Calculated properties

At the WC level, tetragonal CaMg2InO [P4/mmm] shows a density of states within about 0.4 eV of the Fermi level of 0.317 states/eV per atom. According to mBEEF, cubic HfNi4Hg [F-43m] has a density of states within about 0.4 eV of the Fermi level of 0.697 states/eV per atom. At the vdW-DF3-opt1 level, hexagonal Ti3Hf [P63/mmc] shows a density of states within about 0.4 eV of the Fermi level of 1.299 states/eV per atom. According to vdW-DF-C09, tetragonal TaVIr2 [P4/mmm] (SL with (m, n) = (3, 3)) has a density of states within about 0.4 eV of the Fermi level of 0.945 states/eV per atom.